Computed values

[TPSS] NaCl-type scandium monosulfide, uniaxial strain ∥ [110]: +3.6%: density of states N(E) averaged over approximately E_F ± 0.2 eV = 0.516 states/eV per atom, Fermi-surface average of v_F = 7.228 10⁵ m/s
[AM05] CaCu2Sn2 (C2/m): lowest ω_opt(Γ) (< 0 if imaginary) = 98.24 cm^-1